PBEsol predicts that Cl diffusion along the coincidence interface of Mo(110) with bcc Ta(110) (matched at 9:8 surface cells, rotated by 19.5°, Ta strained by 1.1% and 1.1%) (remark: the same calculation in r2SCAN missed its lab check; an idealized interface; metastable, as the host can rebuild around the defect; the defect probably lies lower away from the interface; an atom of the conductor has entered the other material) has an activation energy Q for diffusion parallel to [-111], incl. any defect formation of 3.78 eV, an activation energy Q for diffusion parallel to [1-12], incl. any defect formation of 3.78 eV, an activation energy in the easiest direction minus the bulk value of 0.62 eV and a ΔQ + E_seg for the direction of lowest activation energy, with ΔQ = Q_gb − Q_bulk of -1.03 eV.